Compound  Symmetry  Case  Theory  Remark  Result
a-HfO2 on monolayer WSe2  -  Hf atom (bonded to 5 O at 2.00 to 2.08 Å and 1 H at 2.20 Å; bonded to the added H; 3.4 Å into the amorphous HfO2 from the interface) at an O vacancy with added H (charge +1; 1.9 Å into the amorphous HfO2 from the interface) in a stack  HSE06 ΔSCF on HSE06+D3(BJ) geometries  atoms' shifts narrowly missed their lab check; one small model of the interface; the frozen core made Hf's shifts 21% too large in test molecules  Hf 4f BE shift vs. the same atom without the defect 0.40 eV
HfO2/SiO2/Si(001) structure with nitridation of the SiO2 layer  -  Hf atom (bonded to 1 N at 2.05 Å and 6 O at 2.05 to 2.51 Å; 0.3 Å into the amorphous SiO2 from the SiO2/HfO2 interface nearest the channel's lower face) in a stack  r2SCAN ΔSCF on HSE06 geometries  atoms' shifts narrowly missed their lab check; one small model of the interface; a final state kept from drawing electrons into an empty level; the frozen core made Hf's shifts 21% too large in test molecules; includes this model's interface dipole  core-level shift (CLS) of Hf 4f from its mean binding energy at interior sites of the amorphous HfO2 0.33 eV
W(110)/a-HfO2/W(110) stack with 6.2 extra O atoms per nm²  -  Hf atom (bonded to 6 O at 2.03 to 2.37 Å and 1 H at 2.17 Å; bonded to the added H; 3.0 Å into the amorphous HfO2 from the electrode's outer plane) at H on O's site (1.3 Å outside the electrode's outer plane) in a stack  PBEsol ΔSCF on r2SCAN geometries  atoms' shifts narrowly missed their lab check; one small model of the interface; the stack has a lower, rebuilt form; without the defect, a final state screened by an electron from the metal, up to 1 eV under the poorly screened one; a final state screened by an electron from the metal, up to 1 eV under the poorly screened one; the frozen core made Hf's shifts 21% too large in test molecules  Hf 4f BE shift vs. the same atom without the defect -0.15 eV; initial-state contribution to the Hf 4f core-level shift relative to the same atom without the defect 0.11 eV; final-state contribution to the Hf 4f core-level shift relative to the same atom without the defect -0.26 eV
m-phase HfO2(001) contacted on both sides by Ti3AlC(001)  -  Hf atom (bonded to 5 O at 1.95 to 2.43 Å; 4.1 Å from the defect's centre; 2.7 Å into the monoclinic HfO2(001) from the electrode's outer plane) at a Ti vacancy (in the electrode's outer plane) in a stack  PBEsol ΔSCF on r2SCAN geometries  atoms' shifts narrowly missed their lab check; one small model of the interface; atoms move off their sites; the stack's own moments are left out; without the defect, a final state screened by an electron from the metal, up to 1 eV under the poorly screened one; a final state screened by an electron from the metal, up to 1 eV under the poorly screened one; the frozen core made Hf's shifts 21% too large in test molecules  Hf 4f BE shift vs. the same atom without the defect 0.00 eV; initial-state contribution to the Hf 4f core-level shift relative to the same atom without the defect -0.24 eV; final-state contribution to the Hf 4f core-level shift relative to the same atom without the defect 0.24 eV
HfO2/SiO2 on Si0.75Ge0.25(001) strained to Si  -  Hf atom (bonded to 6 O at 1.92 to 2.32 Å; 0.2 Å into the amorphous SiO2 from the SiO2/HfO2 interface nearest the channel's upper face) in a stack  PBEsol ΔSCF on HSE06 geometries  atoms' shifts narrowly missed their lab check; one small model of the interface; the alloy is an ordered stand-in; a final state kept from drawing electrons into an empty level; the frozen core made Hf's shifts 21% too large in test molecules; includes this model's interface dipole  core-level shift (CLS) of Hf 4f from its mean binding energy at interior sites of the amorphous HfO2 0.07 eV; initial-state ΔBE(Hf 4f) vs. mean line in the a-HfO2 interior -0.20 eV; electronic relaxation contribution to the Hf 4f BE shift from the average over interior hafnium atoms of the amorphous HfO2 0.27 eV
amorphous SiO2 with a monoclinic HfO2(001) overlayer  -  Hf atom (bonded to 6 O at 2.07 to 2.53 Å and 1 Hf at 3.24 Å; 1.7 Å from the defect's centre; 1.4 Å into the monoclinic HfO2 from the interface) at an O vacancy (charge 0; 0.7 Å into the monoclinic HfO2 from the interface) in a stack  PBEsol ΔSCF on HSE06 geometries  atoms' shifts narrowly missed their lab check; one small model of the interface; the frozen core made Hf's shifts 21% too large in test molecules  Hf 4f core-level shift (CLS) referenced to the mean binding energy within the m-HfO2 in the absence of the defect -0.47 eV; initial-state binding-energy shift ΔE_init of Hf 4f w.r.t. the interior average of pristine monoclinic-phase HfO2 -0.19 eV; final-state (screening) contribution to the Hf 4f binding-energy shift with respect to the mean peak position inside the monoclinic HfO2 without the defect -0.28 eV
amorphous Hf0.5Zr0.5O2 on amorphous SiO2  -  Hf atom (bonded to 6 O at 1.96 to 2.62 Å; 4.6 Å from the defect's centre; 1.7 Å into the amorphous Hf0.5Zr0.5O2 from the interface) at interstitial H (charge +1; 1.7 Å into the amorphous SiO2 from the interface) in a stack  HSE06 ΔSCF  atoms' shifts narrowly missed their lab check; one small model of the interface; the frozen core made Hf's shifts 21% too large in test molecules  core-level shift (CLS) of Hf 4f from its mean binding energy inside the pristine (defect-free) amorphous Hf0.5Zr0.5O2 0.37 eV
amorphous HfO2 film on amorphous InGaZnO4  -  Hf atom (bonded to 6 O at 2.01 to 2.16 Å; 4.0 Å from the defect's centre; 4.3 Å into the amorphous HfO2 from the interface) at interstitial O (charge -2; 5.8 Å into the amorphous HfO2 from the interface) in a stack  PBEsol ΔSCF on HSE06 geometries  atoms' shifts narrowly missed their lab check; one small model of the interface; includes a wider rearrangement of the stack; atoms move off their sites; the frozen core made Hf's shifts 21% too large in test molecules  core-level shift (CLS) of Hf 4f from its mean binding energy inside the pristine (defect-free) amorphous HfO2 -0.34 eV; Hf 4f ΔBE (initial-state part, ref. mean BE inside a-HfO2 without the defect) -0.41 eV; Hf 4f final-state shift, referenced to the mean peak position in the interior of the pristine amorphous HfO2 0.07 eV
rhombohedral perovskite lanthanum aluminate  -  hafnium–nitrogen complex (Hf_Al–N_O), charge 0, atom: Hf with 1 N at 1.98 Å and 5 O at 2.03 to 2.09 Å, part of the defect  r2SCAN ΔSCF  such values missed their lab check, which had only other elements; the frozen core may make Hf's shifts 10 to 20% too large  Hf 4f XPS chemical shift vs. Hf on the Al site (q = +1) -0.85 eV; initial-state component of the Hf 4f XPS chemical shift, referenced to hafnium substituting for aluminum in the +1 charge state -0.72 eV; final-state relaxation contribution to the Hf 4f BE shift (reference: Hf on the Al sublattice at charge +1) -0.13 eV
monoclinic hafnium oxide  -  strontium–vacancy complex (Sr_Hf–V_O), charge 0, on the O site with 3 Hf at 2.04 to 2.14 Å, atom: Hf with 6 O at 2.02 to 2.15 Å, 2.3 Å from the defect  r2SCAN ΔSCF  such values missed their lab check, which had only other elements; the frozen core may make Hf's shifts 10 to 20% too large  Hf 4f core-level shift (CLS) referenced to the ideal bulk crystal 0.29 eV; Hf 4f initial-state CLS vs. defect-free bulk 0.28 eV; final-state relaxation contribution to the Hf 4f BE shift from the perfect-lattice value 0.01 eV
amorphous HfO2 film on amorphous InGa3Zn2O8  -  Hf atom (bonded to 8 O at 2.00 to 2.60 Å; 3.4 Å from the defect's centre; 3.0 Å into the amorphous HfO2 from the interface) at an O vacancy with added N (charge +5; 0.3 Å into the amorphous HfO2 from the interface) in a stack  r2SCAN ΔSCF on HSE06 geometries  atoms' shifts narrowly missed their lab check; one small model of the interface; includes a wider rearrangement of the stack; atoms move off their sites; the frozen core made Hf's shifts 21% too large in test molecules  Hf 4f BE shift vs. the same atom without the defect 0.61 eV
β-Si3N4  P63/m  Hf on Si's site next to Hf on Si's site, charge -2, atom: Hf with 5 N at 1.99 to 2.75 Å, part of the defect  r2SCAN ΔSCF  such values missed their lab check, which had only other elements; the frozen core may make Hf's shifts 10 to 20% too large  Hf 4f XPS chemical shift vs. Hf on the Si site (q = 0) -1.90 eV; initial-state component of the Hf 4f XPS chemical shift, referenced to hafnium substituting for silicon in the 0 charge state -1.66 eV; final-state relaxation contribution to the Hf 4f BE shift (reference: Hf on the Si sublattice at charge 0) -0.24 eV
monoclinic HfO2(010) sandwiched between Mo(110) electrodes with 5.6 additional O atoms/nm²  -  Hf atom (bonded to 6 O at 2.05 to 2.26 Å and 1 N at 2.09 Å; bonded to the added N; 3.2 Å into the monoclinic HfO2(010) from the electrode's outer plane) at N on O's site (1.7 Å into the monoclinic HfO2(010) from the electrode's outer plane) in a stack  PBEsol ΔSCF on r2SCAN geometries  atoms' shifts narrowly missed their lab check; one small model of the interface; the shift's zero is unsure by a few tenths of an eV; the frozen core made Hf's shifts 21% too large in test molecules  Hf 4f BE shift (zero at the mean line of defect-free monoclinic HfO2(010), 3–5.5 Å from the metal) -0.74 eV; initial-state component of the Hf 4f CLS vs. the mean line in pristine m-HfO2(010) at 3–5.5 Å from the metal -0.64 eV; final-state term of ΔEB(Hf 4f) relative to the mean EB at 3–5.5 Å from the metal in defect-free monoclinic HfO2(010) -0.10 eV
cubic Y2O3  Ia-3  Hf on Y's site next to N on O's site, charge 0, on the Y site with 6 O at 2.25 to 2.33 Å, atom: Hf with 1 N at 2.03 Å and 5 O at 2.12 to 2.24 Å, part of the defect  PBEsol ΔSCF on r2SCAN geometries  such values missed their lab check, which had only other elements; the frozen core may make Hf's shifts 10 to 20% too large  Hf 4f XPS chemical shift vs. Hf on the Y site (q = +1) -0.89 eV
amorphous HfO2 film on amorphous InGaZn4O7  -  Hf atom (bonded to 6 O at 1.92 to 2.41 Å; 2.5 Å from the defect's centre; 0.6 Å into the amorphous HfO2 from the interface) at an O vacancy with added NH (charge +6; 1.6 Å into the amorphous InGaZn4O7 from the interface) in a stack  HSE06 ΔSCF  atoms' shifts narrowly missed their lab check; one small model of the interface; includes a wider rearrangement of the stack; an unsure alignment; atoms move off their sites; the passivant doesn't stay bonded at the defect; the frozen core made Hf's shifts 21% too large in test molecules  core-level shift (CLS) of Hf 4f from its mean binding energy inside the pristine (defect-free) amorphous HfO2 0.50 eV
amorphous HfO2 on amorphous Al2O3  -  Hf atom (bonded to 6 O at 1.99 to 2.23 Å; 4.7 Å from the defect's centre; 1.6 Å into the amorphous HfO2 from the interface) at an O vacancy with added H (charge +3; 1.2 Å into the amorphous HfO2 from the interface) in a stack  PBEsol ΔSCF on HSE06 geometries  atoms' shifts narrowly missed their lab check; one small model of the interface; includes a wider rearrangement of the stack; atoms move off their sites; the passivant doesn't stay bonded at the defect; the frozen core made Hf's shifts 21% too large in test molecules  Hf 4f BE shift vs. the same atom without the defect 0.17 eV; initial-state contribution to the Hf 4f core-level shift relative to the same atom without the defect 0.16 eV; final-state contribution to the Hf 4f core-level shift relative to the same atom without the defect 0.01 eV